First-principles data

Task: estimate the SevenNet-0 (machine-learned potential) result for HfMgTi2P2 (space group I4mm, #107).
Answer: atomic volume 16 A^3/atom

Q: What does r²SCAN give for V3Al2C2N3 (space group R3m, #160) (-2% biaxial strain in the (10-10) plane)?
A: The electronic DOS in a window of about ±0.2 eV centered on the Fermi energy is 0.363 states/eV per atom, the strain energy is 14.99 meV/atom and the half-trace of the in-plane stress tensor (compression negative) is -14.12 GPa.

Q: What does SevenNet-l3i5 (machine-learned potential) give for Y2TaNbO8 (space group P2, #3)?
A: The ΔH_f is -3.2 eV per atom.

Task: estimate the PET-OMat-S (machine-learned potential) result for Mg4SSe3 (space group P3m1).
Answer: ΔH_f -1.3 eV per atom